First-principles data

compound & system & theory & remark & electronic energy of reaction [eV] & thermodynamic driving force as ΔG of reaction at 200 °C, each gas at 1 bar [eV] & thermodynamic driving force as ΔG of reaction at 300 °C, each gas at 1 bar [eV] & thermodynamic driving force as ΔG of reaction at 400 °C, each gas at 1 bar [eV] \\
\hline
reaction MoH2Cp2(g) + 10 H2O2(g) → Mo(s) + 10 CO2(g) + 16 H2(g) & - & rev-vdW-DF2 & this method missed its lab check, putting depositions too far uphill & -26.36 & -37.59 & -39.34 & -41.11 \\
reaction Ru(PhEt)(chd)(g) + 5/2 CH3OH(g) → Ru(s) + 7 C2H4(g) + 5/2 CO(g) & PhEt: ethylbenzene, chd: 1,3-cyclohexadiene & optB88-vdW//rev-vdW-DF2 & this method missed its lab check, putting depositions too far uphill & 5.11 & -0.33 & -1.34 & -2.33 \\